Calculations on MgCp2 adsorbed on dried amorphous SiO2, with strained, exposed Si and 1.4 free OH per nm² (adsorbed without dissociation, 0.69/nm²) with r2SCAN+rVV10 (remark: partly dissociated, with a bond stretched by over 18%; one small patch, and a learned potential made the glass; the surface is metastable, as it has a lower form; at best metastable, as a reacted form is lower in r2SCAN+rVV10) yield a shortest Mg_ads–O_surf bond distance of 1.97 angstrom, a shortest C_ads–Si_surf bond distance of 1.95 angstrom, a maximum adsorption-induced Mg–C bond length change of 1.146 angstrom, a maximum adsorption-induced C–C bond length change of 0.065 angstrom and a maximum adsorption-induced C–H bond length change of 0.017 angstrom.